Br1 Fe1 O1 in Pca2$_{1}$ | r²SCAN+U | bulk modulus: 15 GPa
Cr1 In2 Te6 in P1 | r²SCAN+rVV10 (remark: the magnetic order is undecided) | site magnetic moment (max.): 3.10 μB | saturation magnetic polarisation J$_{s}$: 0.03 T | energy of the lowest non-ferromagnetic order relative to the ferromagnetic state: -12 meV per magnetic atom
Co5SiP2 in P-4m2 | r²SCAN+rVV10 | volume per atom: 11 Å³/atom
Ni1 Pt1 S2 in P1 | r²SCAN+rVV10 | calculated E$_{gap}$: 0.1 eV
Cr4Nb5O18 in P42nm | r²SCAN+U (remark: the magnetic order is undecided) | site magnetic moment (max.): 2.47 μB | saturation magnetic polarisation J$_{s}$: 0.00 T | magnitude of the spin polarisation of the Fermi-level density of states: 0.00 % | energy of the lowest non-ferromagnetic order relative to the ferromagnetic state: -4.3 meV per magnetic atom
Ir1 O6 Os2 in P4$_{2}$/mnm, plane: (0 0 1), along: 1 0 0 | r2SCAN | ideal shear strength on the (001) plane along the a axis: 39.3 GPa | shear strain γ at the maximum of the stress–strain curve: 38 %
Ba5 Nb2 Pb1 S10(111) in Fmm2 | r2SCAN | γ$_{surf}$: 0.4 J m⁻²
Fe1 Ir1 V2 in P$\bar{3}$c1 | r2SCAN | volume per atom: 13 Å³/atom
Be1 Si1 Th2 in Amm2 | r2SCAN | bulk modulus: 73 GPa
Al1 Cr1 Ge1 Se5 in P$\bar{1}$ | r²SCAN+rVV10 | site magnetic moment (max.): 2.95 μB | saturation magnetic polarisation J$_{s}$: 0.00 T | energy of the lowest non-ferromagnetic order relative to the ferromagnetic state: -8 meV per magnetic atom
Ge1 Ni3 S5 in P2$_{1}$2$_{1}$2$_{1}$ | r²SCAN+rVV10 | volume per atom: 15 Å³/atom
Al1 O4 Ta1 in Pbcn | r2SCAN | rigidity modulus: 143.1 GPa | elastic modulus (E): 363 GPa